Computed values

Zn4MnSe5 (I-4) was studied in r2SCAN+rVV10, where its maximum spin moment within an atomic sphere equals 4.27 μ_B.

Within DFT-r2SCAN, BaSc2(SeO3)4 (P-1) is found to have an electron band mass of 3.00 m_0.

LiSr₂AtO₆ (C2/m, monoclinic) was studied in DFT-r2SCAN, where its formation enthalpy equals -1.85 eV/atom.

PdPtAl (Pnma) was studied in DFT-r2SCAN, where its size of the Al NMR quadrupolar coupling C_Q equals 6.27 MHz and its maximum aluminum nuclear quadrupole resonance (NQR) frequency equals 1.88 MHz.

Nb₄Ga₂N (Pbam, orthorhombic) was studied in DFT-r2SCAN, where its mean imaginary dielectric constant ε₂ due to interband transitions at wavelengths of 800 to 2500 nm equals 32.

Rb₃Ge₂TaO₈ (P3̄m1, trigonal) was studied in DFT-r2SCAN, where its computed smallest valence-to-conduction band separation at the same k-point equals 3.93 eV and its computed band-gap energy (incl. SOC) equals 3.77 eV.

Within DFT-r2SCAN, TaNi₁₄In (P4/mmm, tetragonal) is found to have a formation enthalpy of -0.06 eV/atom.

Sc2Rh (I4/mcm) was studied in DFT-r2SCAN, where its bulk modulus (K) equals 96.6 GPa.